Calculated properties

crystal; space group; system; method; remark; surface formation energy [J m⁻²]; experiment
tetragonal SrCaAg(100) surface; No. 107; 9.5 Å film; GGA-PBEsol; -; 0.67; -
Sc3Ir2Cu; P4/mmm; (110) surface, 4.4 Å film; r2SCAN+D3(BJ)+SOC; doubtful: it includes the strain energy of another functional's geometry; 1.87; -
V; Im-3m; (11-20) surface, 10.7 Å film; rev-vdW-DF2; doubtful: it includes the strain energy of another functional's geometry; 2.63; V (bcc, Im-3m): mean surface energy 2.5 J/m²
orthorhombic Ag4Al3(100) surface; No. 71; 7.6 Å film; PBEsol+D3(BJ); doubtful: it includes the strain energy of another functional's geometry; 1.72; -